1. Al2 Ge2 Y1 (space group P-3m1, No. 164), r²SCAN geometry: LAK ρλ along the a axis at constant λ 12.9 ×10⁻¹⁶ Ω m², ρ₀λ product along c (constant mean free path approximation) 95.2 ×10⁻¹⁶ Ω m², ρλ product (constant mean free path, from the direction-averaged conductivity) 18.1 ×10⁻¹⁶ Ω m²
2. B4 Lu1 (space group P4/mbm, No. 127), r²SCAN geometry: HSE06 ρλ along the a axis at constant λ 42.3 ×10⁻¹⁶ Ω m², ρ₀λ product along c (constant mean free path approximation) 18.8 ×10⁻¹⁶ Ω m², ρλ product (constant mean free path, from the direction-averaged conductivity) 29.8 ×10⁻¹⁶ Ω m²